Computed values

Task: estimate the HSE06 result for the (100) surface of Ba2MgS2I2 (space group I4/mmm) (9.9 Å film).
Answer: avg. NN distance r$_{NN}$ 2.906 Å, distance between the top and bottom atomic planes of the slab 8.345 Å and shortest interatomic contact 2.424 Å

Task: estimate the r²SCAN result for the (11-20) surface of Zr6AlO (space group R-3) (12.5 Å film).
Answer: avg. NN distance r$_{NN}$ 2.338 Å, distance between the top and bottom atomic planes of the slab 11.53 Å and shortest interatomic contact 2.112 Å

Q: What does PBEsol give for the (11-20) surface of RbSbTe2 (space group R3m) (4.4 Å film)?
A: The avg. NN distance r$_{NN}$ is 2.966 Å, the distance between the top and bottom atomic planes of the slab is 2.762 Å and the shortest interatomic contact is 2.761 Å.

Q: What does r²SCAN give for tetragonal CoV$_{8}$ (1 1 0) (space group I4/mmm) (6.2 Å thin film)?
A: The avg. NN distance r$_{NN}$ is 2.488 Å, the distance between the top and bottom atomic planes of the slab is 4.016 Å and the shortest interatomic contact is 2.481 Å.

Q: What does r²SCAN+D3(BJ) give for an ultrathin sheet of m-gallium(II) telluride (thickness 1 layer)?
A: The avg. NN distance r$_{NN}$ is 2.540 Å, the out-of-plane distance between the outermost atoms is 5.399 Å, the length of lattice vector a is 4.084 Å and the lattice parameter b is 23.47 Å.

Q: What does r²SCAN give for rhombohedral CrCsSe$_{2}$ (11$\bar{2}$0) (space group R$\bar{3}$m) (3.9 Å thin film)?
A: The avg. NN distance r$_{NN}$ is 2.745 Å, the distance between the top and bottom atomic planes of the slab is 3.142 Å and the shortest interatomic contact is 2.433 Å.

Q: What does HSE06 give for cubic Fr$_{2}$Se (1 1 0) (space group Fm$\bar{3}$m) (14.9 Å thin film)?
A: The avg. NN distance r$_{NN}$ is 3.656 Å, the distance between the top and bottom atomic planes of the slab is 12.23 Å and the shortest interatomic contact is 3.594 Å.

Q: What does r²SCAN give for the (110) surface of TaIr8 (space group I4/mmm) (11.6 Å film)?
A: The avg. NN distance r$_{NN}$ is 2.687 Å, the distance between the top and bottom atomic planes of the slab is 9.548 Å and the shortest interatomic contact is 2.661 Å.

Q: What does r²SCAN give for tetragonal Cu$_{5}$Ag$_{2}$ (1 0 0) (space group I4/mmm) (5.5 Å thin film)?
A: The avg. NN distance r$_{NN}$ is 2.503 Å, the distance between the top and bottom atomic planes of the slab is 4.318 Å and the shortest interatomic contact is 2.430 Å.

Task: estimate the PBEsol result for orthorhombic MoV$_{2}$Ge$_{6}$ (0 0 1) (space group C222) (6.6 Å thin film).
Answer: avg. NN distance r$_{NN}$ 2.576 Å, distance between the top and bottom atomic planes of the slab 4.668 Å and shortest interatomic contact 2.492 Å

Task: estimate the r²SCAN result for B2 TcV (1 1 0) (8.5 Å thin film).
Answer: avg. NN distance r$_{NN}$ 2.521 Å, distance between the top and bottom atomic planes of the slab 6.208 Å and shortest interatomic contact 2.508 Å

Q: What does HSE06 give for the (101) surface of LiBiF4 (space group I41/a) (14.3 Å film)?
A: The avg. NN distance r$_{NN}$ is 1.969 Å, the distance between the top and bottom atomic planes of the slab is 13.20 Å and the shortest interatomic contact is 1.796 Å.

Q: What does r²SCAN give for orthorhombic FeTi$_{3}$N (1 1 0) (space group Cmcm) (11.4 Å thin film)?
A: The avg. NN distance r$_{NN}$ is 2.087 Å, the distance between the top and bottom atomic planes of the slab is 10.32 Å and the shortest interatomic contact is 1.949 Å.

Task: estimate the r²SCAN result for monoclinic Hf$_{3}$Ca$_{2}$O$_{8}$ (1 0 0) (space group C2/m) (10.5 Å thin film).
Answer: avg. NN distance r$_{NN}$ 2.084 Å, distance between the top and bottom atomic planes of the slab 9.109 Å and shortest interatomic contact 2.035 Å

Q: What does PBEsol give for orthorhombic Co$_{3}$WTi$_{2}$Ge$_{3}$ (0 1 0) (space group Amm2) (20.9 Å thin film)?
A: The avg. NN distance r$_{NN}$ is 2.412 Å, the distance between the top and bottom atomic planes of the slab is 19.81 Å and the shortest interatomic contact is 2.288 Å.

Q: What does PBEsol give for tetragonal HgCu$_{2}$SiS$_{4}$ (1 0 0) (space group I$\bar{4}$2m) (13.5 Å thin film)?
A: The avg. NN distance r$_{NN}$ is 2.230 Å, the distance between the top and bottom atomic planes of the slab is 13.20 Å and the shortest interatomic contact is 2.090 Å.